Calculated properties

Within DFT (r2SCAN), the lithium niobium oxide Li<sub>7</sub>NbO<sub>6</sub> (R3) is found to have a formation energy of -2.32 eV/atom.